Computed values

## GeBi2SeTe3, 2D form, parallel-stacked bilayer, Se on top of Bi
rVV10 results
interlayer binding energy Eb of the two sheets: 0.354 J/m2

## BaSrPt2AsP in P3m1, periodic 1/1 multilayer
PET-OMat-S (machine-learned potential) results
volume per atom: 24.5 Å3/atom

## CoPtNi4Cu2 in P3m1, periodic 2/2 multilayer
PET-OMat-S (machine-learned potential) results
formation energy: 0.06 eV atom⁻¹

## NbMo3 in P4/mmm
DFT (LDA) results
N(E) within ~0.4 eV of EF: 0.567 states/eV per atom

## Ga3AlN2SbP in Cm, periodic 1/1 multilayer
MACE-MPA-0 (machine-learned potential) results
volume per atom: 18.4 Å3/atom

## ScBiSe2Te, sheet, two layers, parallel, Te over a deeper Se
DFT-r2SCAN results
remark: doubtful
VBM depth below vacuum: 6.53 eV

## BaSrZnMoO6 in F-43m, 1 + 1 superlattice
DFT (LDA) results
volume per atom: 12.4 Å3/atom

## ordered InSe0.5S0.5, 2D form
PBE+D3(BJ) results
remark: doubtful
CBM depth below vacuum: 4.36 eV

## Cd2Sn2SSe2Te in Pmm2, periodic 4/4 multilayer
MACE-MPA-0 (machine-learned potential) results
volume per atom: 26.3 Å3/atom

## Li2TaNbO6 in R3, periodic 1/1 multilayer
PET-MAD-S 1.6+D3(BJ) (machine-learned potential) results
volume per atom: 10.3 Å3/atom

## ordered Zr0.5Ti0.5Ge in Pmma
TPSS results
N(E) within ~0.4 eV of EF: 0.531 states/eV per atom

## InS, sheet, two layers, turned 180°, S over a hollow
DFT (LDA) results
CBM depth below vacuum: 5.13 eV

## HfSi2C3 in P63mc
SCAN results
volume per atom: 12.0 Å3/atom

## CoNiSi4 in R-3m
MACE-MPA-0 (machine-learned potential) results
formation energy: -0.44 eV atom⁻¹

## ordered CuCl0.5Br0.5 in Pmc21
PET-OMat-S (machine-learned potential) results
volume per atom: 21.4 Å3/atom

## GeSb2Se4, sheet
DFT (LDA) results
remark: doubtful
VBM depth below vacuum: 5.01 eV

## GaSe (gallium selenide), 2D form, 2L, θ = 180°, Se atop Se
DFT (LDA) results
VBM depth below vacuum: 5.80 eV

## B4AsPSb2 in R3m, periodic 2/2 multilayer
revPBE results
calculated Eg: 0.59 eV

## InAlN2 in Pmn21
GW (G0W0 from PBE) results
calculated Eg: 1.85 eV
measured: Al0.5In0.5N (alloy, wurtzite, P63mc): optical gap = 2.56 eV (film, sputtered on sapphire, degenerate n-type 10^20-10^21 cm-3, Burstein-Moss shifted)

## MoTe2 (molybdenum ditelluride), 2D form, 180°-twisted bilayer with Te in the hollow position
rev-vdW-DF2 results
CBM depth below vacuum: 4.02 eV

## TaWSi2C4 in I-4, periodic 1/1 multilayer
DFT-PBE results
remark: doubtful: it includes the strain energy of another functional's geometry
formation energy: 0.30 eV atom⁻¹

## ordered Ta0.5Nb0.5N in Pmm2, periodic 2/2 multilayer
DFT-PBE results
D_calc: 11.45 g cm⁻³
nearest-neighbor distance averaged over all atoms: 2.226 Å
unit-cell parameter a: 2.913 Å
lattice constant b: 2.914 Å
cell parameter along the c axis: 10.31 Å
average distance from Nb to its 6 nearest neighbors: 2.245 Å

## Ga2AlInSb4 in Pmm2, 2 + 2 superlattice
DFT-PBE results
average distance from In to its 4 nearest neighbors: 2.839 Å

## SnSTe in P3m1
DFT (LDA) results
remark: doubtful: it includes the strain energy of another functional's geometry
formation energy: -0.21 eV atom⁻¹